First-principles data

r2SCAN+rVV10 gives CO adsorbate on TiN(111) capped with a saturated NH layer in place of the next N layer (1.08 intact molecules per nm²) (remark: an idealized termination; a bond of the surface opens) a shortest C-N bond length between adsorbate and surface of 1.21 angstrom and a maximum adsorption-induced C–O bond length change of 0.045 angstrom.